Simulation summary

bare W(110), reaction Mo(PhEt)2 → C16H19Mo* + H* (by C-H scission; Mo(PhEt)2 = bis(ethylbenzene)molybdenum) at a full inhibitor layer of ethanol (bound by EtOH → C2H5O* + ½ H2; 6.7 per nm²), 1.48 nm² cell; optB88-vdW//r²SCAN+rVV10 (remark: not checked against measurements; an unconfirmed saddle); apparent activation energy relative to the separated reactants: 1.76 eV; surface reaction barrier starting from the adsorbed state: 2.71 eV; ETS(inhibited) − ETS(uninhibited), each at its best site: 4.65 eV
RhCl(PF3)2 + CH3CH2I → Rh(C2H5)ClI(PF3)2 (gas phase, oxidative addition); ωB97X-D3(BJ); Rh partial charge in the first reactant (Hirshfeld scheme): 0.13 e; reacting C-I bond distance in reactant 2: 2.13 Å; Mayer bond index for the C-I bond that reacts in the second reactant: 1.03; Hirshfeld charge q(C) at the reaction centre of the second reactant: -0.08 e
substitutional N on the O site in amorphous Ga-Zn-O (Ga:Zn = 1:5), O site with original O–Zn bond lengths of 1.85, 1.94, 2.02 and 2.44 Å, EF at the CBM, referenced to ½N2 and ½O2; HSE06 (remark: a learned potential made the glass; not checked against measurements, and a related check on crystals missed; a single hole may be bound too weakly; one site in one model; includes a lasting rearrangement of the glass); formation energy in charge state 0: 4.17 eV
m-HfO2 (011) slab in vacuum (P21/c, 8 cation layers), H2O uptake: 3 per 37 Å² per face; r²SCAN+rVV10 (remark: not checked against measurements; sensitive to the arrangement of H; the k-mesh can miss a band edge); ionization energy averaged over both surfaces: 5.92 eV; electron affinity averaged over both surfaces: 1.21 eV; theoretical energy gap (counting any surface states): 4.72 eV
diamond cubic silicon (#227), Cu(Si), spin magnetic moments of 0 and 1 μB in charge states -1 and -2, respectively; r2SCAN (remark: the spin is unsure; such barriers missed their lab check, and real ones can be far lower); classical electron trapping barrier from configuration-coordinate potential energy curves, defect charge -1 before capture: 0.01 eV; ΔEb for e⁻ capture (Marcus), initial charge state -1: 0.01 eV; activation barrier for capture of a hole at charge -2, Marcus model: 1.40 eV
rhodium silicide (#62), randomly distributed substitutional Si on Rh sites, Rh-site fraction 6%, overall site fraction 3.0/100, no phonons, direction-averaged; LDA + Kubo-Greenwood on PBEsol geometries (remark: not checked against measurements; may be somewhat high, as the method gives the perfect crystal a resistivity too; the host has few or slow carriers, so it may be off severalfold; a cell changed shape, which a film might not allow); residual (zero-temperature) resistivity: 120 uOhm cm; concentration-normalised residual resistivity of the defects: 40 μΩ cm per % of sites
zinc-blende silicon carbide, K(i), μi = μi(pure element) for every species; r²SCAN with HSE06 band edges (remark: a lower state may be missing; not checked against measurements); formation energy for EF in the middle of the band gap: 13.18 eV; equilibrium charge state for a mid-gap Fermi level: 1 e
atomic Al adsorbed on Al/Sc-terminated Al3Sc(111) precovered with 16.4 Al per nm², 1.16 nm² cell; optB88-vdW//rev-vdW-DF2 (remark: the same calculation in rev-vdW-DF2 missed its lab check on clean surfaces; the surface itself rearranges; the layer rearranges into a lower form than its reference; an adsorbed state may be short-lived); E_form relative to bulk Al: 0.28 eV; weakening of adsorption relative to the clean surface (positive if weaker): 0.30 eV
gaseous Mg(SH), name: (sulfanyl)magnesium; binary-encounter-Bethe (BEB) theory on Hartree-Fock orbitals with an ωB97M-V threshold (remark: not checked against measurements); Maxwellian-averaged ionization rate coefficient at an electron temperature of 2 eV: 1.1e-15 m³/s; Maxwellian-averaged ionization rate coefficient at an electron temperature of 3 eV: 5.7e-15 m³/s; Maxwellian-averaged ionization rate coefficient at an electron temperature of 5 eV: 2.4e-14 m³/s; Maxwellian-averaged ionization rate coefficient at an electron temperature of 10 eV: 8.7e-14 m³/s
intermediate minimum on the potential energy surface for the gas-phase ligand exchange TiBr4 + Al(CH3)3 → Ti(CH3)Br3 + Al(CH3)2Br, spin singlet, original and newly formed bonds coexisting; PBE0-D3(BJ)//ωB97X-D3(BJ) (remark: not checked against measurements); ΔH_298 with respect to the isolated reactants: -35.1 kJ/mol
the gas-phase dissociative ionization e⁻ + CF2ClCF2Cl → CF2ClCFCl + F⁺ + 2 e⁻, parent molecule: 1,2-dichlorotetrafluoroethane; PBE0-D3(BJ)//ωB97X-D3(BJ); 0 K thermochemical threshold energy: 22.17 eV
silylation channel of the gas-phase WOCl4 + SiH4 reaction leading to WO(SiH3)Cl3 + HCl; ωB97X-D3(BJ); new W–Si bond length in the first product: 2.57 Å; Mayer bond order of the first product's new tungsten–silicon bond: 0.90; Hirshfeld partial charge on the W atom of the first product: 0.58 e; H-Cl bond length in the second product (bond formed by the reaction): 1.28 Å; H–Cl Mayer bond order in the second product (new bond): 0.99
loss of H⁺ from [Ga(C3H2O4)(H2O)4]⁺ to give [Ga(C3H2O4)(OH)(H2O)3] in water, ligand, in any protonation state: malonate; ωB97M-V/SMD//B3LYP-D4 with 12 explicit outer waters (remark: this method missed its lab check; the method's mean absolute error on like measurements is 1.6 log units); acid dissociation constant (pKa) at 25 °C: 4.9; standard-state reaction Gibbs free energy (25 °C): 28.1 kJ/mol
elementary step CH3C(CH2)CH3* + * → CH3C(CH)CH3* + H* on Ir(111); optB88-vdW//rev-vdW-DF2 (remark: the same calculation in rev-vdW-DF2 missed its lab check); Ea from the adsorbed reactant: 0.37 eV; TS energy vs. gas-phase reactant: -0.91 eV
the reaction Rh(Cp)* + H* → Rh* + CpH* on Rh(211); harmonic transition-state theory on optB88-vdW//rev-vdW-DF2 (remark: the same calculation in rev-vdW-DF2 missed its lab check on barriers; only an estimate, as no saddle converged); log10 of the forward reaction rate per site in s⁻¹ at unit coverages and 200 °C: 3.4; log10 of the forward reaction rate per site in s⁻¹ at unit coverages and 300 °C: 5.0; log10 of the forward reaction rate per site in s⁻¹ at unit coverages and 400 °C: 6.2; log10 of the backward rate constant in site⁻¹ s⁻¹ at 300 °C and unit coverages: 9.2
a-InGaZnO (In:Ga:Zn = 2:1:2) with one O atom replaced by Cl, O site, originally CN = 4 with r(O–Zn) = 2.03, 2.08 Å and r(O–In) = 2.11, 2.25 Å, EC − EF = 0, w.r.t. ½Cl2 and ½O2; r2SCAN (remark: a learned potential made the glass; not checked against measurements; one site in one model; includes a lasting rearrangement of the glass); formation energy in charge state +1: 0.10 eV
a Si dangling bond (backed by one Ge, one O and one Si) near the interface of HfO2/SiO2 on Si0.5Ge0.5(001) strained to Si, 0.6 Å into the Si0.5Ge0.5 from interface 1, the upper (001) face of Si0.5Ge0.5 against SiO2; r2SCAN (remark: one site in one model; shallow levels aren't counted); stable charge state across the Si0.5Ge0.5 band gap: 0.00 e
Mg,O-codoped wurtzite Al0.67Sc0.33N with 8.33% of the cation sites occupied by Mg and 8.33% of the anion sites by O, zero stress, one Al28Sc16Mg4N44O4 SQS supercell, coherent switching path through the planar layered-hexagonal structure; r²SCAN+rVV10 (remark: not checked against measurements); barrier height for polarization switching: 75.2 meV per formula unit; energy of the polarization-reversed state with respect to the starting state, for a fixed dopant arrangement: 16.3 meV per formula unit
gas-phase electron-impact dissociative ionization Rh(SiH3)(CO)4 + e⁻ → SiH3⁺ + Rh(CO)4 + 2e⁻; PBE0-D3(BJ)//ωB97X-D3(BJ) (remark: not checked against measurements); 0 K thermochemical threshold energy: 10.81 eV
HF-induced splitting of SiF3-OSiH3 (SiO2 model cluster) at its Si–O bond under aqueous conditions, microsolvated by 3 extra waters, 1 mol/L etchant, associative route; LC-ωPBE-D3(BJ)/SMD//B3LYP-D4 (remark: this method missed its lab check); Gibbs free energy of association of the separated reactants into the reactant complex at 25 °C: 26.5 kJ/mol; Gibbs free energy of the first transition state (Si-F bond formation and 2 H transfers) relative to the separated reactants at 25 °C: 37.8 kJ/mol; ΔG for forming the first intermediate, an adduct, from the separate reactants at 25 °C: 0.5 kJ/mol; G_rel of the second TS (H transfer and Si–O bond formation, 25 °C, zero at the isolated reactants): 23.2 kJ/mol; G(INT2, adduct) − G(separated reactants) at 25 °C: 11.8 kJ/mol; ΔG(INT3, adduct) vs. separated reactants at 25 °C: 0.6 kJ/mol
Pca2₁ ZrO2 with Ba on 6.25% and W on 6.25% of the cation sites, fully relaxed Zr28Ba2W2O64 supercell, one special quasi-random structure; LDA (remark: not checked against measurements; uncertain, as one strain is very soft); bulk modulus (Voigt–Reuss–Hill average): 199 GPa; VRH shear modulus: 89 GPa
ordered Ge0.25Si0.75 (#115), Nb(Ge), ordered alloy; DD-RSH-CAM; minimum Nb–Si interatomic distance in charge state +1: 2.44 Å; off-center distance of the Nb dopant, charge state +1: 0.89 Å; minimum Nb–Si interatomic distance in charge state 0: 2.46 Å; off-center distance of the Nb dopant, charge state 0: 0.59 Å; minimum Nb–Si interatomic distance in charge state -1: 2.48 Å; off-center distance of the Nb dopant, charge state -1: 0.03 Å
gaseous GeHF2, name: difluorogermyl radical; binary-encounter-Bethe (BEB) theory on Hartree-Fock orbitals with an ωB97M-V threshold (remark: not checked against measurements); electron energy at the ionization cross section maximum: 97 eV
gaseous AuCl(CNMe), name: chloro(methyl isocyanide)gold; ωB97X-D3(BJ); ZPVE: 1.342 eV; ω_min (harmonic): 57 cm^-1; highest normal-mode frequency (harmonic): 3181 cm^-1